crystal  symmetry  case  functional  remark  result
the reaction Ni(iPr-dad)2(g) + 1/2 [Al(N(CH3)2)3]2(g) → NiAl(s) + 2 iPr-dad(g) + 3/2 HN(CH3)2(g) + 3/2 CH3NCH2(g)  -  iPr-dad: 1,4-diisopropyl-1,4-diazabutadiene  RPBE//rev-vdW-DF2  this method missed its lab check, putting depositions too far uphill  reaction energy without zero-point or thermal corrections 0.66 eV; ΔG_rxn (200 °C, each gas at 1 bar) -2.71 eV; ΔG_rxn (300 °C, each gas at 1 bar) -3.36 eV; ΔG_rxn (400 °C, each gas at 1 bar) -4.00 eV
short-circuited bottom SrRuO3(001) (SrO-terminated) / tetragonal P4mm BaTiO3(001) / top SrVO3(001) (SrO-terminated) capacitor  -  17 cation planes thick, ending in TiO2, cubic perovskite SrRuO3 and cubic perovskite SrVO3 strained to fit the film, abrupt single-domain model, polarized away from the top interface  LDA on r²SCAN+rVV10 geometries  the same calculation in HSE06 missed its lab check; sensitive to spin; a band edge is near the Fermi level in r2SCAN+rVV10, so carriers may spill into the film  electron SBH at the interface on the tail side of the polarization vector 0.37 eV; electron barrier height for polarization directed toward the interface -0.01 eV; hole Schottky barrier height with polarization pointing away from the interface 1.40 eV; p-type Schottky barrier with polarisation pointing towards the interface 1.78 eV
a-GaZnO (Ga:Zn = 1:2)  -  Ga atom (bonded to 4 O; 3.92 Å from the defect) at an O vacancy holding one H (charge -1; as H on metal; the missing O was bonded to 4 Zn; nearest metals Zn at 1.8 Å, Zn at 1.8 Å, Zn at 2.0 Å, Zn at 2.2 Å and Ga at 3.1 Å)  r²SCAN  such values missed their lab check; a learned potential made the glass; it may ionize in a larger cell; metals trap two of the electrons, and in HSE06 such forms are almost never as stable as charge +1  ⁷¹Ga C_Q 13.7 MHz; EFG asymmetry parameter η 0.70
bare Cu(100) substrate  -  ordered monolayer of the phosphonic acid C6H2F5O3P (R-PO(OH)2 → RPO3H* + ½ H2, R = pentafluorophenyl), grafting density 2.63 molecules/nm², 1 per simulation cell  r²SCAN+rVV10 on rev-vdW-DF2 geometries  not checked against measurements  reaction energy per molecule relative to the uncoated surface and gas-phase molecules (negative = favorable) -2.23 eV; substrate workfunction (WF) before SAM deposition 4.66 eV
thermal ALD of Pt on Pt(111) from Pt(MeCp)(CH3)3, then O3, then H2  -  doses: 10 Pa for 2 s then 100 Pa for 10 s then 100 Pa for 10 s, with 5 s purges  a mean-field microkinetic model on optB88-vdW//rev-vdW-DF2 (worse than guessing on published processes)  this model missed its lab check; the model has no sink for the precursor's carbon, so any that stays limits growth  lower bound of the atomic layer deposition temperature window, scanned over 50–400 °C 75 °C
bare Pd(111)  -  surface Pd atom (bonded to 9 Pd, and to C of the adsorbate; 0.2 Å above the adsorbate-free surface's top heavy atom) beside intact adsorbed Mo(CO)6, coverage 0.95 per nm²  r²SCAN ΔSCF on r²SCAN+rVV10 geometries  its lab check passed, but had no case like this; at best metastable, as a reacted form is lower  Pd 3d5/2 binding energy (referenced to the Fermi level, calibrated to one measured line) 335.50 eV; Pd 3d5/2 binding energy shift relative to the substrate peak 0.42 eV; initial-state contribution to the Pd 3d5/2 core-level shift relative to the substrate peak -0.13 eV; Pd 3d5/2 final-state shift vs. the substrate line 0.55 eV
Co(CO) adsorbed on (110)-oriented, Al/Co-terminated CoAl after predeposition of 13.2 Al atoms per nm²  -  periodic surface cell of 0.91 square nanometres  rev-vdW-DF2  -  d(Co_ads–Al_surf), shortest 2.35 Å; cobalt–carbon bond length in the adsorbate 1.73 Å; carbon–oxygen bond length in the adsorbate 1.17 Å
a-InGaO (In:Ga = 2:1)  -  O atom (bonded to 4 In at 2.07 to 2.44 Å), quenched sample no. 8, free of defects  r²SCAN  such values missed their lab check; a learned potential made the glass  ¹⁷O quadrupolar coupling constant C_Q -0.82 MHz; EFG asymmetry parameter η 0.63
HfO2 on Ge(001)  -  added Cl atom (bonded to 1 Ge at 2.22 Å and 1 Hf at 3.03 Å with an angle of 125°; 1.2 Å into the amorphous HfO2 from the interface) at a Ge dangling bond (backed by three Ge) with added Cl (charge 0; 0.2 Å into the amorphous HfO2 from the interface) in a stack  HSE06 ΔSCF  atoms' shifts narrowly missed their lab check; one small model of the interface; includes a wider rearrangement of the stack  Cl 2p3/2 BE (vs. Ge VBM, calibrated to one measured peak) 198.69 eV
W/o-Hf0.5Zr0.5O2/W stack in short circuit ((001)-oriented Pca2_1 film, (110)-oriented metal)  -  8 cation planes, ordered alloy, bcc W strained to fit the film, single-domain abrupt model, P vs cubic fluorite, top-interface electrode layer of Ta instead of W  TASK on r²SCAN+rVV10 geometries  not checked against measurements  difference in electron barrier height averaged over both contacts (upward minus downward polarisation) -0.27 eV
HCl* + O* → OH* + Cl* on an Si/Ti-terminated Ti5Si3(0001) slab  -  -  RPBE//rev-vdW-DF2  the program warned about an electronic state; an adsorbed atom has sunk below the surface  transition-state energy relative to the separately adsorbed reactants 0.03 eV
elementary step Ni(CH2CHCH2)2* → Ni(CH2CHCH2)* + CH2CHCH2* on NiSi(111) (Ni/Si termination) precovered with 5.2 CH3 per nm²  -  periodic surface cell of 1.16 square nanometres  rev-vdW-DF2  this method missed its lab check on clean surfaces' barriers; the saddle has no imaginary mode on a rigid slab; the surface itself rearranges; the layer rearranges into a higher form than its reference, and a lower one may exist; getting through the layer probably has a higher barrier; the saddle is mainly another motion than the bond's breaking  energy barrier for the surface reaction from the adsorbed initial state 0.41 eV; transition-state energy referenced to the vapour-phase reactant -0.07 eV
extra Au atom in fluorosilicate glass (SiOF) with 7% F  -  charge q = -1, E_F − E_VBM = E_g/2, mean of the per-cell minimum-energy sites  PBEsol on r²SCAN geometries  not checked against measurements; the glass is a bond-switching model  insertion energy relative to bulk Au 3.88 eV; solution energy relative to a free Au atom 0.15 eV
CH2CH(CH)O(ads) on Ir(100)  -  -  RPBE//rev-vdW-DF2  the same calculation in rev-vdW-DF2 missed its lab check  formation energy E_f with respect to gaseous CH4, H2O and H2 3.98 eV
4H-SiC(0001) slab whose top Si atoms each carry one OH  -  ordered monolayer of the silanetriol C11H26O4Si (O-H* + R-Si(OH)3 → O-Si(OH)2R* + H2O, R = 11-hydroxyundecyl), grafting density 4.88 molecules/nm², 2 per simulation cell  BEEF-vdW on rev-vdW-DF2 geometries  not checked against measurements; on the hexagonally stacked one of this polytype's two terraces; the silanes aren't cross-linked  reaction energy per molecule relative to the uncoated surface and gas-phase molecules (negative = favorable) -0.09 eV
GaN (wurtzite), Li content 8.33% and Zr content 16.7% of cation sites  -  σ = 0, monodomain, single SQS configuration, Ga36Zr8Li4N48  r²SCAN  not checked against measurements  piezoelectric modulus e33 1.64 C m⁻²; piezoelectric modulus e31 -0.40 C m⁻²; piezoelectric modulus e15 -0.28 C m⁻²; substrate-clamped piezoelectric coefficient (e31,f) -1.07 C m⁻²
alpha-Al2O3  R-3c, No. 167  nitrogen incorporated on the oxygen sublattice (N_O), overall spin moment 1 μB when the defect charge is +2, 0 μB when it is +1  HISS  the spin is unsure; such values missed their lab check  vertical emission energy for radiative capture of an electron by the defect in charge state +2 5.73 eV; optical ionization energy (vertical) for hole detrapping from charge +2 3.71 eV
non-crystalline In–Ga–Zn oxide with [In]:[Ga]:[Zn] = 5:1:3  -  O atom (bonded to 3 In and 1 Zn; 3.36 Å from the defect) at an O vacancy holding one H (charge -1; as H on metal; the missing O was bonded to 4 In; nearest metals In at 1.7 Å, In at 1.8 Å, In at 2.2 Å, In at 2.4 Å and Zn at 3.2 Å)  HSE06 on r²SCAN geometries  such values missed their lab check; a learned potential made the glass; it may ionize in a larger cell; metals trap two of the electrons, and in HSE06 such forms are almost never as stable as charge +1  ¹⁷O quadrupolar coupling constant C_Q 1.45 MHz
Ta2N  P-31m, No. 162  boron trapped by the tantalum vacancy, B coordination: 5 Ta + 2 N  r²SCAN  -  closest B-Ta contact 2.16 Å; closest B-N contact 2.52 Å; distance from B to the nearest ideal Ta lattice site (vacant) 1.89 Å
O vacancy with added N near the interface of monoclinic HfO2(001) on amorphous SiO2  -  d = 5.9 Å from interface 1 into m-HfO2  HSE  one site in one model; this method missed its lab check  isotropic 14N hyperfine splitting constant of the atom bearing the most spin density, in the +2 charge state 31.0 MHz
gas-phase dissociative ionization e⁻ + Sn(NMe2) → Sn + NMe2⁺ (rearranged) + 2 e⁻  -  -  B2GP-PLYP-D3(BJ)//ωB97X-D3(BJ)  not checked against measurements; an atom's spin-orbit lowering may be too small  thermochemical threshold E_th(0 K) 8.34 eV
zinc-blende GeSi  F-43m  Rh on Si's site, ordered model, neutral, 1 unpaired electron  HSE06 (partly with r²SCAN force constants) + T-matrix and Boltzmann transport  the same calculation in r2SCAN missed its lab check; leaves out scattering by the defect's spin or reorientation; rough, as its electronic state depends on the k-points; the real, disordered material conducts heat much less well  phononic thermal conductivity at 300 K with 1 × 10¹⁷ defects per cubic centimeter 129 W/(m·K); lattice thermal conductivity (LTC) with 1 × 10^18 defects/cm^3 at T = 300 K 112 W/(m·K); k_L (300 K, defect conc. 1e19 cm⁻³) 70.1 W/(m·K); κ_latt(300 K) at a defect concentration of 1×10²⁰ cm⁻³ 26.2 W/(m·K)
bixbyite Y2O3  -  complex of hafnium incorporated on the yttrium sublattice and silicon incorporated on the yttrium sublattice (Hf_Y–Si_Y), q = -2, sites: Y (6 O at 2.25–2.33 Å) and Y (6 O at 2.28 Å)  r²SCAN  -  Bader partial charge q on one oxygen atom lying 2.0 Å from the defect center -1.36 e; Bader partial charge q on one oxygen atom lying 2.1 Å from the defect center -1.40 e; Bader partial charge q on one oxygen atom lying 2.3 Å from the defect center -1.58 e; Bader partial charge q on one yttrium atom lying 2.9 Å from the defect center 2.20 e; partial charge q from Bader analysis of one O atom 3.2 Å away from the defect center, the lower in signed value of 2 types there -1.59 e; q_Bader(O) at 3.2 Å from the defect centre (mean of 2 atoms, higher-valued of 2 distinct sets there) -1.44 e
Co(CO)3(NO)(ads) on CoSi2(111) (Si-term., 3.6 CO/nm² preadsorbed)  -  periodic surface cell of 1.12 square nanometres  rev-vdW-DF2  -  net charge of the adsorbed species by Bader analysis -0.63 e; work-function difference between the surface with and without the adsorbate -0.02 eV